{"compound": "Ru3BaC", "space_group": "Pm-3m, cubic", "method": "DFT (r2SCAN)", "net magnetization [μ_B/atom]": 0.00}
{"compound": "CuZn2TeI3", "space_group": "Pmm2", "method": "HSE06+D3", "formation energy per atom [eV per atom]": -0.49}
{"compound": "YSbTe", "space_group": "I4/mmm", "system": "face: (0 0 1)", "method": "r2SCAN+rVV10", "weighted surface energy of the Wulff shape [J/m2]": 0.61, "Wulff area fraction of the main facet family [%]": 34, "flatness of the equilibrium crystal habit": 1.24, "crystal elongation from the Wulff construction": 1, "equilibrium crystal shape (ECS) sphericity Ψ": 0.87, "energy of formation of a 5 nm nanocrystal [eV per atom]": -1.137}
{"compound": "cubic MgPb2TeO6", "method": "r2SCAN+rVV10", "formation energy per atom [eV per atom]": -1.69}
{"compound": "Ru(0001)-supported Ir3Pt", "method": "RPBE with the computational hydrogen electrode", "oxygen reduction reaction (ORR) overpotential [V]": 0.949}
{"compound": "HfRhAu2", "space_group": "Pmmn", "method": "DFT (r2SCAN)", "formation energy per atom [eV per atom]": -0.62}
{"compound": "rocksalt americium monoxide", "lab value": "density 13.397 g/cm³ (fcc)", "method": "DFT (r2SCAN)", "crystal density [g cm⁻³]": 13.43, "formation energy ΔEcp relative to the most competing phases [meV per atom]": 34, "cohesive energy [eV per atom]": 5.36, "DOS at the Fermi level [per eV per atom]": 0.57}
{"compound": "cubic AlN doped with magnesium to a concentration of 10^16.7 cm⁻³ and annealed at 800 °C after growth at 1400 °C, anion share 0.9 and a hydrogen pressure of 10^−2 bar", "method": "VASP (PBEsol with hybrid band edges)", "remark": "hydrogen from H2 or its compound with the anion, whichever gives it the lower chemical potential", "acceptor transition level relative to the VBM [eV]": 0.444}